Calculated properties

[r2SCAN on HSE06 geometries] monoclinic HfO2 in P21/c, Si on Hf's site next to interstitial Cu, charge 0, spin 1/2, about C1 symmetry, nucleus: Cu with 5 O at 2.02 to 2.23 Å, 1 Si at 2.16 Å and 2 Hf at 2.71 to 2.81 Å, part of the defect and with the most spin (remark: not checked against measurements): CQ(⁶³Cu) = -51.5 MHz